Calculated properties

Compound & System & Functional & Remark & Result \\
\hline
hydrogenated amorphous silicon carbide (SiC:H) with 42% H (modelled as Si40C44H60) & one NO molecule, at one cell's bottleneck, in a ring of 9 Si and 9 C atoms, centred 1.84 Å from the nearest atom of the undisturbed glass, closest contact N to H 1.84 Å & r²SCAN on r²SCAN+rVV10 geometries & not checked against measurements; the glass is a bond-switching model; the search can miss sites where the gas takes an electron or reacts; for the intact gas, which may also react with the glass & barrier to permeation (highest point of the easiest path through the glass, relative to the free gas) 1.59 eV; barrier to diffusion (highest point of the easiest path through the glass, relative to the lowest site) 1.72 eV \\
phosphosilicate glass with one P to eight Si (modelled as Si32P4O74) & one He atom, at one cell's bottleneck, in a ring of 6 Si and 6 O atoms, centred 2.11 Å from the nearest atom of the undisturbed glass, closest contact He to O 2.29 Å & r²SCAN on r²SCAN+rVV10 geometries & not checked against measurements; the glass is a bond-switching model & barrier to permeation (highest point of the easiest path through the glass, relative to the free gas) 0.32 eV; barrier to diffusion (highest point of the easiest path through the glass, relative to the lowest site) 0.33 eV \\
OSG network (SiCOH) of composition Si$_{22}$C$_{22}$O$_{33}$H$_{66}$ with as many CH3 groups as silicon atoms & one He atom, bottleneck geometry for a single cell: centre to nearest atom of the empty glass 1.64 Å, shortest guest–glass separation He···H 2.29 Å & rev-vdW-DF2 on r²SCAN+rVV10 geometries & not checked against measurements; the glass is a bond-switching model; the top is approximate, as no saddle converged & barrier to permeation (highest point of the easiest path through the glass, relative to the free gas) 0.09 eV; barrier to diffusion (highest point of the easiest path through the glass, relative to the lowest site) 0.15 eV \\
borophosphosilicate glass (BPSG) with 3 B and 2 P atoms per 14 Si atoms (Si$_{28}$B$_6$P$_4$O$_{75}$ cell) & one CH4 molecule, one cell's bottleneck, 5 Si/1 B/1 P/7 O ring, center 1.93 Å from nearest pristine-glass atom, min. contact 2.10 Å (H–O) & rev-vdW-DF2 on r²SCAN+rVV10 geometries & not checked against measurements; the glass is a bond-switching model & barrier to permeation (highest point of the easiest path through the glass, relative to the free gas) 1.35 eV; barrier to diffusion (highest point of the easiest path through the glass, relative to the lowest site) 1.55 eV \\
glassy Si$_2$N$_2$O & one N2 molecule & r²SCAN+rVV10 & not checked against measurements; a learned potential made the glass; for the intact gas, which may also react with the glass & barrier to permeation (highest point of the easiest path through the glass, relative to the free gas, median over 5 cells) 4.39 eV; barrier to permeation with zero-point energy (highest point of the easiest path through the glass, relative to the free gas, median over 5 cells) 4.46 eV; barrier to diffusion (highest point of the easiest path through the glass, relative to the lowest site, median over 5 cells) 3.81 eV; barrier to diffusion with zero-point energy (highest point of the easiest path through the glass, relative to the lowest site, median over 5 cells) 3.83 eV \\
fluorosilicate glass (SiOF) with 7% F (modelled as Si36F8O68) & one NO molecule, at one cell's bottleneck, in a ring of 8 Si and 8 O atoms, centred 2.41 Å from the nearest atom of the undisturbed glass, closest contact N to O 2.66 Å & PBE0-D3(BJ) on r²SCAN+rVV10 geometries & not checked against measurements; the glass is a bond-switching model; the search can miss sites where the gas takes an electron or reacts & barrier to permeation (highest point of the easiest path through the glass, relative to the free gas) 0.27 eV; barrier to diffusion (highest point of the easiest path through the glass, relative to the lowest site) 0.53 eV \\
a-SiN:H ([H] = 20 at.%, cell composition Si$_{44}$N$_{62}$H$_{26}$) & one H2 molecule, at the bottleneck of one simulation cell, in a ring of 6 Si and 6 N, centered 1.72 Å from the nearest atom of the unperturbed glass, shortest contact H–H 1.76 Å & PBE0-D3(BJ) on r²SCAN+rVV10 geometries & not checked against measurements; the glass is a bond-switching model & barrier to permeation (highest point of the easiest path through the glass, relative to the free gas) 1.39 eV; barrier to diffusion (highest point of the easiest path through the glass, relative to the lowest site) 1.49 eV \\
hydrogenated amorphous silicon carbonitride (SiCN:H) with 39% H (modelled as Si36N22C28H54) & one He atom & r²SCAN+rVV10 & not checked against measurements; the glass is a bond-switching model & barrier to permeation (highest point of the easiest path through the glass, relative to the free gas, median over 5 cells) 0.12 eV; barrier to permeation with zero-point energy (highest point of the easiest path through the glass, relative to the free gas, median over 5 cells) 0.15 eV; barrier to diffusion (highest point of the easiest path through the glass, relative to the lowest site, median over 5 cells) 0.15 eV; barrier to diffusion with zero-point energy (highest point of the easiest path through the glass, relative to the lowest site, median over 5 cells) 0.16 eV \\
borosilicate glass with four B to 15 Si (modelled as Si30B8O72) & one H2 molecule, at one cell's bottleneck, in a ring of 8 Si and 8 O atoms, centred 2.09 Å from the nearest atom of the undisturbed glass, closest contact H to O 2.41 Å & rev-vdW-DF2 on r²SCAN+rVV10 geometries & not checked against measurements; the glass is a bond-switching model & barrier to permeation (highest point of the easiest path through the glass, relative to the free gas) 0.36 eV; barrier to diffusion (highest point of the easiest path through the glass, relative to the lowest site) 0.47 eV \\
a-SiO$_2$ with OH:Si = 1:6 (Si$_{36}$O$_{75}$H$_6$ cell) & one Xe atom, at one supercell's bottleneck, ringed by 12 Si and 12 O atoms and centred 2.36 Å from the nearest atom of the empty host, with a closest Xe–O contact of 2.89 Å & r²SCAN on r²SCAN+rVV10 geometries & not checked against measurements; the glass is a bond-switching model & barrier to permeation (highest point of the easiest path through the glass, relative to the free gas) 1.56 eV; barrier to diffusion (highest point of the easiest path through the glass, relative to the lowest site) 1.64 eV \\
hydrogen-free a-SiOC containing 9 at.% carbon (Si$_{42}$C$_{10}$O$_{64}$ cell) & one Cl2 molecule, at one supercell's bottleneck, ringed by 7 Si and 7 O atoms and centred 2.24 Å from the nearest atom of the empty host, with a closest Cl–O contact of 2.63 Å & rev-vdW-DF2 on r²SCAN+rVV10 geometries & not checked against measurements; the glass is a bond-switching model; for the intact gas, which may also react with the glass & barrier to permeation (highest point of the easiest path through the glass, relative to the free gas) 1.88 eV; barrier to diffusion (highest point of the easiest path through the glass, relative to the lowest site) 2.50 eV \\
hydrogenated amorphous carbon (a-C:H) with 36% H (modelled as C96H54) & one Kr atom, at one cell's bottleneck, centred 1.49 Å from the nearest atom of the undisturbed glass, closest contact Kr to H 1.94 Å & r²SCAN+rVV10 & not checked against measurements; the glass is a bond-switching model & barrier to permeation (highest point of the easiest path through the glass, relative to the free gas) 4.25 eV; barrier to diffusion (highest point of the easiest path through the glass, relative to the lowest site) 4.59 eV; zero-point correction to the barrier to permeation 0.03 eV \\